DFT results

With r²SCAN, we obtain for LiPtF6 in R-3, rhombohedral a volume of 12.0 Å³ per atom.
Calculations on B3O4Cl in Cmc21 with r²SCAN yield a net magnetic moment of 0.00 μB per atom.
With HSE06, we obtain for Tl2SeBr6 in I4/m, tetragonal a calculated least direct gap of 2.62 eV.
Calculations on ThTe3 in P2_1/m, monoclinic with vdW-DF-cx yield a density of 7.45 g/cm³ and an energy above competing phases of 17 meV/atom. As measured, it has a density of 7.4 g/cm³ (ZrSe3 type, monoclinic, measured density, direct density measurement).
With r2SCAN+U, we obtain for 2H-BaMnO3 in P6_3/mmc, hexagonal a formation energy of -2.54 eV per atom.
Calculations on Cd2P3I in C2/c, monoclinic with r²SCAN yield a net magnetic moment of 0.00 μB per atom.
With HSEsol, we obtain for Cu2GeN2 in I-42d, tetragonal a volume of 10.3 Å³ per atom.
Calculations on CsCuBr3 in Pm-3m with r²SCAN yield a net magnetic moment of 0.00 μB per atom.
Calculations on Hg2P2Se6 in R-3, rhombohedral with r2SCAN+rVV10 yield a net magnetic moment of 0.00 μB per atom.
With HSE06, we obtain for Mn2SnSeS3 in Amm2, orthorhombic a calculated band gap of 1.27 eV.
With r2SCANh, we obtain for CuFeO2 in Cc, monoclinic a calculated band gap of 1.32 eV. Measurements on CuFeO2 (delafossite, R-3m) find a band gap of 1.5 eV (indirect, approximate).
With GGA-PBE, we obtain for VIr3 in I4/mmm, tetragonal a bulk modulus of 319 GPa.
With r²SCAN, we obtain for Li2Be3GeN4 in R3m, rhombohedral a bulk modulus of 137 GPa.
With r²SCAN, we obtain for ArSi3O6 in R-3m a calculated band gap of 6.40 eV.
Calculations on Cu2MgO4 in C2/m, monoclinic with r2SCAN+rVV10 yield a density of 5.13 g/cm³ and a cohesive energy of 4.35 eV/atom.
With r2SCAN+U, we obtain for MgFeF6 in C2/m, monoclinic a formation energy of -2.68 eV per atom.
With r²SCAN, we obtain for W5CoC6 in P-62m, hexagonal a density of 14.31 g/cm³, an energy above competing phases of 239 meV/atom, a cohesive energy of 7.43 eV/atom and a states at Fermi level of 0.33 per eV per atom.
With r²SCAN, we obtain for inverse spinel MgFe2O4 in Imma, orthorhombic a largest atomic moment of 3.79 μB, a magnetisation of 0.00 T and a lead of parallel spins over the best other order of -315.9 meV per magnetic atom. Measurements on MgFe2O4 (spinel, Fd-3m) find an ordered moment of 3.89 μB (for Fe, Fe3+ on tetrahedral A site, 14 mol% Mg on A sites, neutron diffraction) and a saturation magnetisation of 0.14 T.
Calculations on Cs2CaBr4 in I4/mmm, tetragonal with a fit to the RPA's screening (on r2SCAN's bands) yield an inverse range of the screening of 1.17 Å⁻¹.
Calculations on Ni3Fe2SiO8 in R-3m, rhombohedral with r²SCAN yield a formation energy of -1.74 eV per atom.
Calculations on AgSn2Se3 in C2/m, monoclinic with GGA-PBE yield a net magnetic moment of 0.00 μB per atom.
Calculations on NiInF3 in Pm-3m, cubic with r2SCAN+U yield a formation energy of -2.06 eV per atom.
Calculations on Al3AsO6 in R-3, rhombohedral with r2SCAN+rVV10 yield a formation energy of -2.84 eV per atom.
Calculations on Ti2Ta4Ni3 in I4/mcm, tetragonal with r²SCAN yield a formation energy of -0.25 eV per atom.
With HSE06, we obtain for Rb2NiP2 in Cmcm, orthorhombic a calculated band gap of 1.86 eV.
With r²SCAN, we obtain for SrMgMn2Ge2 in P4/nmm a formation energy of -0.41 eV per atom.
With r²SCAN, we obtain for Zr2FeAl3 in Pmna, orthorhombic a net magnetic moment of 0.00 μB per atom.
Calculations on EuGa2 in P6/mmm, hexagonal with r²SCAN yield a density of 6.79 g/cm³, an energy above competing phases of -34 meV/atom, a cohesive energy of 3.26 eV/atom and a states at Fermi level of 0.95 per eV per atom.
Calculations on Na2CO3 in C2/m, monoclinic with r²SCAN yield a formation energy of -1.88 eV per atom. As measured, it has a formation enthalpy of -1131 kJ/mol (298 K).
Calculations on CsYMnSe3 in Cmcm, orthorhombic with r2SCAN+rVV10 yield a density of 4.71 g/cm³, an energy above competing phases of -8 meV/atom and a cohesive energy of 4.48 eV/atom.
Calculations on Rb2Te5 in Cmcm, orthorhombic with r2SCAN+rVV10 yield a volume of 38.7 Å³ per atom.
Calculations on HS2O3Cl3 in P1, triclinic with r2SCAN+rVV10 yield a density of 2.11 g/cm³, an energy above competing phases of 233 meV/atom and a cohesive energy of 2.95 eV/atom.